Computed values

Compound	Symmetry	System	Functional	Remark	Result
α-quartz SiO₂	P3₂21	O-site vacancy, overall spin moment 1 μB when the defect charge is +1, 0 μB when it is 0, metastable arrangement when it is 0	HISS	one charge is never the lowest (negative U); such barriers missed their lab check, and real ones can be far lower	classical capture barrier from the configuration-coordinate curves (electron capture at charge +1) 0.44 eV; Marcus capture barrier (electron capture at charge +1) 0.36 eV
InGaZnO₄ with an amorphous structure	-	Zn atom (bonded to 5 O; 3.75 Å from the defect) at interstitial H (charge -1; as a hydroxyl; nearest metals Zn at 2.3 Å, Zn at 2.5 Å, Ga at 2.6 Å, Zn at 2.6 Å and Ga at 2.7 Å)	r²SCAN	not checked against measurements; a learned potential made the glass; metals trap two of the electrons, and in HSE06 such forms are almost never as stable as charge +1; without the cell's charged background, about 0.2 eV higher per unit of positive charge; with the core hole its sign may differ	initial-state Zn 1s binding-energy shift (relative to its element's mean in the defect-free film) -0.31 eV; initial-state Zn 1s binding-energy shift (relative to the same atom without the defect) -0.17 eV
Si3Ge (P-4m2) with P on 2.08% of the Si sites (7.5×10²⁰ cm⁻³)	-	ordered alloy, periodic array of neutral dopants, site beside 4 Si, at the undoped r2SCAN lattice, site symmetry -42m, no spin-orbit coupling	HSE06 on r2SCAN geometries	this method missed its lab check; another form is close in energy, and other methods may prefer it	calculated change in the band gap (undoped host with as many electrons in jellium) -0.038 eV
monoclinic HfO₂	-	Li interstitial, charge 0, spin 1/2, about C1 symmetry, nucleus: Hf with 7 O at 2.05 to 2.26 Å and 1 Li at 2.43 Å, with the most spin	PBEsol on HSE06 geometries	this charge is never the stable one	net spin on the atom (in its Voronoi cell) 0.233 electrons
Mo(110) surface with a 1/2 ML (2×1) oxygen overlayer in threefold sites	-	Hf atom (bonded to 4 N, and to 2 O of the surface) of intact adsorbed Hf(NMe2)4, coverage = 0.89/nm2	r2SCAN ΔSCF on r2SCAN+rVV10 geometries	not checked against measurements; partly dissociated, with a bond stretched by over 18%; at best metastable, as a reacted form is lower; less sure for a transition metal in a compound	core-level Hf 4f7/2 binding-energy shift (relative to Hf bonded to 4 N in gaseous Hf(NMe2)4, after adding the adsorbate-free surface's work function) 0.82 eV; initial-state part of the Hf 4f7/2 shift (relative to Hf bonded to 4 N in gaseous Hf(NMe2)4, after adding the adsorbate-free surface's work function) 2.55 eV; final-state (screening) part of the Hf 4f7/2 shift (relative to Hf bonded to 4 N in gaseous Hf(NMe2)4, after adding the adsorbate-free surface's work function) -1.73 eV
the first transition state in the aqueous oxidation of the Ge-Ge bond of GeH2(OH)-GeH3 (a cluster model of germanium) by H2O2	-	3 further explicit waters, etchant at 1 mol/L, multistep oxidation; at this point: Ge-O forms and 2 H transfers	B3LYP-D4/C-PCM	-	Ge-Ge distance (bond to the leaving group) 2.445 Å; magnitude of the imaginary frequency 278 cm-1; Ge-O distance (forming bond) 2.139 Å; angle between the forming bond and the bond to the leaving group 92 degrees
antipolar orthorhombic (Pbca) Hf0.5Zr0.5O2 with Ga on 6.25% of the cation sites and compensating vacancies on 1.56% of the O sites	-	clamped to the polar phase's (111) plane at +2% biaxial strain, in its own lowest orientation, one quasi-random Hf15Zr15Ga2O63 cell	r2SCAN+rVV10	-	mean Bader charge of Ga 1.99 e; mean Bader charge of Hf 2.73 e; mean Bader charge of Zr 2.69 e; mean Bader charge of O -1.35 e
hcp Ru	P63/mmc	Ga on Ru's site	RPBE	the same calculation in PBEsol missed its lab check	lowest principal value of the elastic dipole (positive if it expands the crystal) 1.3 eV; middle principal value of the elastic dipole (positive if it expands the crystal) 1.3 eV; highest principal value of the elastic dipole (positive if it expands the crystal) 4.3 eV